Within r2SCAN+rVV10, a surface F atom (bonded to Hf, and to Zr of the adsorbate; 0.6 Å below the adsorbate-free surface's top heavy atom) beside intact adsorbed ZrCl4 on fluorinated monoclinic HfO2(-111), with 18.3 F per nm² (coverage 0.76 per nm²) (remark: the surface is metastable, as it has a lower form; partly dissociated, with a bond stretched by over 18%) is found to have a bond length F-Hf of 1.98 Å and a bond length F-Zr (to the adsorbate) of 2.62 Å.